Computed values

We ran r2SCAN+rVV10 shifted to the HSE06 gap on C10H17NO6 [#4] and found that its threshold energy for direct absorption of 1 per micrometer is 6.34 eV, its calculated excess of the optical onset over the energy gap is 0.05 eV, its threshold energy for direct absorption of 10 per micrometer is 6.35 eV, its α at 589 nm (direct transitions only) is 0.00 per μm and its maximum theoretical PV efficiency for a 0.5-micrometer-thick absorber (direct absorption only) is 0.0 %.
When YBiO3 [R3c] is calculated with r2SCAN shifted to the HSE06 gap, the threshold energy for direct absorption of 1 per micrometer is 4.53 eV, the calculated excess of the optical onset over the energy gap is 0.22 eV, the threshold energy for direct absorption of 10 per micrometer is 4.56 eV, the α at 589 nm (direct transitions only) is 0.00 per μm and the maximum theoretical PV efficiency for a 0.5-micrometer-thick absorber (direct absorption only) is 0.0 %.
We ran r2SCAN shifted to the HSE06 gap on monoclinic LiYO2 [P21/c] and found that its threshold energy for direct absorption of 1 per micrometer is 6.00 eV, its calculated excess of the optical onset over the energy gap is 0.20 eV, its threshold energy for direct absorption of 10 per micrometer is 6.85 eV, its α at 589 nm (direct transitions only) is 0.00 per μm and its maximum theoretical PV efficiency for a 0.5-micrometer-thick absorber (direct absorption only) is 0.0 %.
When Cs2CdBr4 (caesium tetrabromocadmate) [#14] is calculated with r2SCAN+rVV10 shifted to the HSE06 gap, the threshold energy for direct absorption of 1 per micrometer is 4.67 eV, the calculated excess of the optical onset over the energy gap is 0.06 eV, the threshold energy for direct absorption of 10 per micrometer is 5.26 eV, the α at 589 nm (direct transitions only) is 0.00 per μm and the maximum theoretical PV efficiency for a 0.5-micrometer-thick absorber (direct absorption only) is 0.0 %.
When Tl3Al7S12 [#4] is calculated with r2SCAN shifted to the HSE06 gap, the threshold energy for direct absorption of 1 per micrometer is 3.79 eV, the calculated excess of the optical onset over the energy gap is 0.28 eV, the threshold energy for direct absorption of 10 per micrometer is 4.07 eV, the α at 589 nm (direct transitions only) is 0.00 per μm and the maximum theoretical PV efficiency for a 0.5-micrometer-thick absorber (direct absorption only) is 0.3 %.
We ran r2SCAN+rVV10 shifted to the HSE06 gap on FrYS2 [#194] and found that its threshold energy for direct absorption of 1 per micrometer is 3.55 eV, its calculated excess of the optical onset over the energy gap is 0.53 eV, its threshold energy for direct absorption of 10 per micrometer is 3.74 eV, its α at 589 nm (direct transitions only) is 0.00 per μm and its maximum theoretical PV efficiency for a 0.5-micrometer-thick absorber (direct absorption only) is 0.9 %.
When BaGa2ZrCl8 [P2/m] is calculated with r2SCAN+rVV10 shifted to the HSE06 gap, the threshold energy for direct absorption of 1 per micrometer is 3.18 eV, the calculated excess of the optical onset over the energy gap is 0.28 eV, the threshold energy for direct absorption of 10 per micrometer is 3.24 eV, the α at 589 nm (direct transitions only) is 0.00 per μm and the maximum theoretical PV efficiency for a 0.5-micrometer-thick absorber (direct absorption only) is 2.9 %.
When C16H14CdN2O6 [#15] is calculated with r2SCAN+rVV10 shifted to the HSE06 gap, the threshold energy for direct absorption of 1 per micrometer is 3.74 eV, the calculated excess of the optical onset over the energy gap is 0.05 eV, the threshold energy for direct absorption of 10 per micrometer is 3.81 eV, the α at 589 nm (direct transitions only) is 0.00 per μm and the maximum theoretical PV efficiency for a 0.5-micrometer-thick absorber (direct absorption only) is 0.4 %.